First-principles data

r2SCAN meta-GGA predicts that orthorhombic Gd2Mo3O12 has a heat of formation of -2.69 eV atom⁻¹.

r2SCAN meta-GGA gives InSb-I a ρ of 5.58 g/cc, an energy above the convex hull of competing phases of -233 meV per atom and a cohesive energy of 2.72 eV atom⁻¹. When InSb (F-43m) is measured, the density is 5.82 g/cm³ (sphalerite) and the cohesive energy is 523 kJ/mol (enthalpy of atomization).

the Bethe-Salpeter equation (on r2SCAN's bands) predicts that La3InO6 (#36) has a Bethe-Salpeter binding energy Eb of the first singlet exciton of 0.452 eV, an energy offset ΔE of the lowest optically bright exciton from the lowest singlet state of 0.000 meV, an energy difference ΔE between the first non-dark singlet state and the lowest singlet state of 0.000 meV, a total oscillator strength density of the lowest-lying bright exciton of 0.31 per nm³, an oscillator strength of the first bright exciton along its strongest polarization direction of 0.9 per nm³ and a singlet–triplet exchange splitting of the lowest exciton of 198.4 meV.

r2SCAN+rVV10 predicts that CrTiTe4 (C2/m) has an exfoliation energy per unit area of 21.8 meV/Å² and an exfoliation energy per unit area without the van der Waals term of 5.47 meV/Å².

r2SCAN+rVV10 gives Ca4YTe5 (#139) a G of 29 GPa and an elastic modulus (E) of 73 GPa.

r2SCAN meta-GGA gives the (100) surface of Ba2Sn3O8 (C2/m) a γ_surf of 0.64 J/m2.

r2SCAN+rVV10 gives MgZn2As2 (#164) a K0 of 72 GPa.

r2SCAN+rVV10 predicts that Sc4SiTe3 (#166) has a ρ of 5.09 g/cc, an energy above the convex hull of competing phases of 55 meV per atom, a cohesive energy of 4.85 eV atom⁻¹ and a DOS(EF) of 0.45 per eV per atom.

r2SCAN meta-GGA predicts that the (100) surface of Fe2Co13 (C2/m) has a WF of 4.28 eV.

r2SCAN meta-GGA predicts that the Sc6Rh2In(100) surface (#71) has a WF of 2.87 eV.

r2SCAN meta-GGA predicts that NaCl-type PaN has a ρ of 13.46 g/cc, an energy above the convex hull of competing phases of -160 meV per atom, a cohesive energy of 7.37 eV atom⁻¹ and a DOS(EF) of 0.55 per eV per atom.

r2SCAN, with faces that a learned potential relaxed and DFT didn't gives GaGeO2 (R-3m) an E_form of a 5 nm particle from MLFF-relaxed slabs not re-relaxed in DFT of -1.376 eV atom⁻¹.

r2SCANh gives Al16Ti7NbO40 (Fmm2) (remark: the magnetic order is undecided) a magnetic moment of 0.02 μB per atom.

r2SCAN meta-GGA gives Ba3Lu4O9 (#146) a K0 of 120 GPa.

r2SCAN+D4 gives ZrSeS (#156) an exfoliation energy per unit area of 13.9 meV/Å², a depth of the highest occupied state below the vacuum level in an isolated layer of 6.216 eV, a total magnetic moment per area of an isolated single layer of 0 μB per nm², a calculated offset of the lowest direct gap above the band gap Eg in a free-standing single layer of 0.50 eV and a calculated band gap increase from bulk to freestanding monolayer of 0.13 eV.

r2SCAN meta-GGA predicts that interstitial O in Hf5GaSb3 (P63/mcm) has a binding energy of a single interstitial O atom of 2.67 eV, a volume change on inserting one O atom of 16.3 Å³ and a change in total magnetization of the cell upon insertion of one O atom of 0.00 μ_B.